Formula & Space group & Functional & Result \\
\hline
Mg$_{7}$CdS$_{6}$Se$_{2}$ & P3m1 & DFT (LDA) & CBM effective mass 0.23 m_0 \\
HgCd$_{2}$BeMg$_{2}$Se$_{6}$ & Pm & SCAN & ΔH$_{f}$ -0.9 eV per atom \\